When Sc2HfAuN (space group P4/mmm) is calculated with r2SCAN meta-GGA, the states at the Fermi level is 0.41 per eV per atom. We ran r2SCAN meta-GGA on SrMn5P3 (space group Cmcm) and found that its states at the Fermi level is 0.35 per eV per atom. When triclinic Ag5Au4Al (space group #2) is calculated with r2SCAN meta-GGA, the states at the Fermi level is 0.26 per eV per atom. When cubic Ni4InSb12 (space group #204) is calculated with r2SCAN meta-GGA, the states at the Fermi level is 0.54 per eV per atom.